Compound	Space group	Case	Functional	Remark	Result
F_i in a-Ga2O3	-	fluoride site at q = -1, F–Ga bond lengths 1.92 and 2.12 Å, Fermi level at the CBM, referenced to ½F2	HISS	a learned potential made the glass; not checked against measurements; one site in one model	energy required to form the defect in charge state -1 -4.32 eV
gaseous [ZrEt4]2	-	-	PBE0-D3(BJ)	-	magnitude of the dipole moment 1.67 D; ε_HOMO -6.15 eV; calculated E_gap (HOMO-LUMO) 5.04 eV; ZPE 1342.3 kJ/mol; S⦵(298 K) 829 J/(mol K); strongest IR band position (harmonic) 3017 cm-1
bare Co(0001) slab	-	surface Co atom (bonded to 9 Co, and to B of the adsorbate; level with the adsorbate-free surface's top heavy atom; one of 3 alike) beside reacted BCl3 (split into BCl (on Co) and 2 × Cl (on Co)), adsorption density 1.19 nm⁻²	r²SCAN ΔSCF on r²SCAN+rVV10 geometries	its lab check passed, but had no case like this; other products may be lower; about the mean of a spin-split line	EB(Co 2p3/2) − EB(substrate Co 2p3/2) -0.02 eV; initial-state component of the Co 2p3/2 binding energy shift with respect to the substrate line -0.05 eV; final-state contribution to the Co 2p3/2 core-level shift relative to the substrate peak 0.03 eV
cadmium–tin neutral-atom pair in isolation	-	pair energy minus the sum of the isolated-atom energies, lowest state found	scalar-relativistic ωB97M-V	not checked against measurements	E_int at R = 2.4 Å 0.031 eV; E_int at R = 2.6 Å -0.394 eV
gaseous MoSCl4	-	name: tetrachlorosulfidomolybdenum	binary-encounter-Bethe (BEB) theory on Hartree-Fock orbitals with an ωB97M-V threshold	not checked against measurements; Hartree-Fock's electronic state may differ from DFT's	electron-impact TICS at 12 eV 0.471 Å²; electron-impact TICS at 15 eV 2.44 Å²; electron-impact TICS at 20 eV 7.27 Å²; electron-impact TICS at 30 eV 13.5 Å²; electron-impact TICS at 50 eV 18.5 Å²; electron-impact TICS at 70 eV 19.4 Å²
amorphous 2:3:1 indium-gallium-zinc oxide	-	O atom (bonded to 1 In and 2 Ga; 2.40 Å from the defect) at an O vacancy (charge 0; the missing O was bonded to 1 In and 2 Ga; nearest metals Ga at 1.5 Å, Ga at 1.5 Å, In at 2.3 Å, Ga at 2.7 Å and Ga at 3.5 Å)	r²SCAN	such values missed their lab check; a learned potential made the glass	oxygen-17 quadrupolar coupling C_Q 5.68 MHz; quadrupolar asymmetry 0.34
low-density amorphous InGaZnO4 (4.75 g/cm³)	-	Zn atom (bonded to 4 O; 2.26 Å from the defect) at an O vacancy (charge +2; the missing O was bonded to 2 In and 2 Zn; nearest metals Zn at 1.9 Å, Zn at 2.3 Å, In at 2.3 Å, In at 3.0 Å and Zn at 3.3 Å)	HSE06 on r²SCAN geometries	such values missed their lab check; a learned potential made the glass; the structure isn't a minimum in HSE06; includes a lasting rearrangement of the glass	⁶⁷Zn quadrupole coupling C_Q (eQV_zz/h) 37.8 MHz
TiN	Fm-3m	Cl migration by the interstitial mechanism, at rest Cl takes a site of N and pushes that atom out, at the highest saddle for diffusion in three dimensions, Cl next to 4 N and 4 Ti, host N displaced off the lattice sites	r²SCAN	rough, from a coarse k-mesh	Ω_rel 26.1 Å³
hydrogen-free silicon oxycarbide glass with 9 atomic percent carbon (simulated as Si42C10O64)	-	reaction Si-O + NH3 → Si-NH2 + H-O of one molecule with one Si-O bond, attack at the Si of one SiO4 unit, 1.61 Å bond taken as typical, leaving O shared by 2 Si with a bridging angle of 129°	r²SCAN+rVV10	barely checked against measurements; the glass is a bond-switching model; probably about 0.2 eV too low, to judge by coupled cluster on molecules; the attacked bond doesn't fully break	TS energy (relative to the isolated molecule and bare glass) 1.68 eV; activation energy relative to the molecule's lowest-energy state next to the bond 2.13 eV
gaseous Pt(mmp)2	-	mmp: 1-methoxy-2-methyl-2-propoxo	ωB97M-V//PBE0-D3(BJ)	-	ground-state 2S+1 1
amorphous HfO2 with 6.7 OH per 100 Å² of surface	-	reaction Hf(NMe2)4 → HfC8H24N4(H)* (in which the surface's O-H bond parts, with what it took from the surface in brackets; Hf(NMe2)4 = tetrakis(dimethylamido)hafnium) at a full inhibitor layer of 1,2,4-triazole (bound by triazole + OH* → C2H2N3* + H2O; 4.2 per nm²), cell footprint 1.19 nm², gas pressure set to 10 Pa	transition-state theory on rev-vdW-DF2//r²SCAN+rVV10	not checked against measurements; one patch of a glass that a learned potential made; with estimated vibrations	Arrhenius activation energy of the reaction from the adsorbed state at 250 °C 0.52 eV; log10(k/s⁻¹) from the adsorbed state at 250 °C 8.1; log10 of the rate constant of the reverse reaction in s⁻¹ at 250 °C 5.2; log10 of the forward rate per site in s⁻¹ at 250 °C, ignoring the reverse reaction 0.6
CuAl	C2/m	Al vacancy defect (VAl), β = 125°	r²SCAN	this method missed its lab check on diffusion in compounds; its lowest form is Cu vacancy plus Cu on Al's site	migration barrier along the a axis 1.13 eV; diffusion activation energy Q along the a axis, defect formation plus migration, stoichiometric composition at 300 °C 1.98 eV; migration energy along a, referenced to the lowest-energy metastable state on the migration path 0.98 eV; migration barrier along b 0.90 eV; total diffusion barrier along the b axis including defect formation, at stoichiometry and 300 °C 1.75 eV; diffusion barrier along [010] with the lowest metastable state along the pathway as the energy zero 0.75 eV
Ti at the Σ11 (113)[1-10] symmetric tilt grain boundary in fcc Cu	-	substituting for Cu 1.2 Å from the boundary plane, one solute atom per 0.85 nm²	r²SCAN	this method missed its lab check	ΔE_seg (bulk Cu substitutional reference, negative = exothermic segregation) -0.05 eV
the reaction AlCl2* → AlCl* + Cl* on Al-terminated γ-TiAl(110)	-	-	r²SCAN+rVV10//rev-vdW-DF2	the same calculation in rev-vdW-DF2 missed its lab check; the slab's lower magnetic state isn't used	intrinsic activation energy of the surface step, from the adsorbed reactant 0.36 eV
polar o-Hf0.5Zr0.5O2 with 6.25% of the cations replaced by Sc and 1.56% of the O sites left vacant as compensation	-	film orientation (001), biaxial strain -1%, alloy model: one Hf15Zr15Sc2O63 SQS, domain state: single, tensor axes: 1 = long axis, 3 = P direction from the fluorite reference	PBEsol	not checked against measurements	d33,f along the film normal -2.44 pm/V
polar o-HfO2 with 6.25% of the cations replaced by La and 1.56% of the O sites left vacant as compensation	-	zero stress, single Hf30La2O63 SQS, single domain, axis 1 ∥ long axis, axis 3 ∥ P (fluorite reference)	r²SCAN+rVV10	not checked against measurements	elastic tensor component C11 369 GPa; elastic tensor component C22 376 GPa; elastic tensor component C33 378 GPa; elastic tensor component C23 128 GPa; elastic tensor component C13 113 GPa; elastic tensor component C12 143 GPa